Compound	Space group	System	Method	Result
La₂Pt₂In	P4/mbm, #127	substitutional Al on the In site, site fraction 1/6	r²SCAN-L	density of states within about 0.4 eV of the Fermi energy 0.647 states/eV per atom
Hg₂ZnO₃	Cmc2₁, #36	-	PBEsol	softest optical mode frequency at q = 0 (negative if unstable) 31.91 cm⁻¹
Au₂Ag₃In₂	C2/m, #12	(100) slab, 9.6-Å-thick slab	OFR2	vacuum work function 4.1 eV
InVO₄	I4₁/a, #88	-	PBEsol	shear modulus (VRH average) 38.37 GPa; aggregate Young's modulus Y (VRH) 106.6 GPa; elastic stiffness c11 265.3 GPa; elastic stiffness c12 150.3 GPa; elastic stiffness c13 119.0 GPa; elastic stiffness c33 183.5 GPa
ScAgSnS₄	Imma, #74	neutral Ag antisite on the Sn site, relative to the pure elements, supercell of 28 atoms	r²SCAN+D3(BJ)-ATM	formation energy E_f 2.7 eV
K₂NaAlP₂	Ibam, #72	-	HSE06	calculated largest energy gap near the Fermi level 2.373 eV; calculated gap between the highest occupied and lowest unoccupied levels 2.373 eV
Y₂IrNi	P2₁/m, #11	(010) slab, 4.1-Å-thick slab	PBEsol	specific surface energy 1.5 J m-2
Ru₃Ir	P-6m2, #187	(11-20) slab, 5.4-Å-thick slab	r2SCAN	density of states within about 0.2 eV of the Fermi energy 1.400 states/eV per atom